Calculations on indium aluminum oxide (InAlO3) in Cc with PBEsol yield a volume of 15.0 A^3/atom.
With PBE, we obtain for a neutral arsenic-site vacancy (site 2 of 2) in Ga3SbAs2 in P3m1 (vs. pure elements, 24 atoms/cell) an energy of formation of 2.47 eV.
Calculations on In2Al5AsSb4P2 in Cm with HSE06@PBE yield a theoretical E_gap of 1.22 eV.
Calculations on the (110) surface of β-Ga2O3 in C2/m (t_film = 9.0 Å) with PBE (remark: doubtful: the cells may differ in a second way, such as a distortion that only some of them made, so their differences needn't come from the stated change) yield a CBM depth below vacuum of 4.99 eV. Experiment gives Ga2O3 (C2/m) an electron affinity of 4 eV.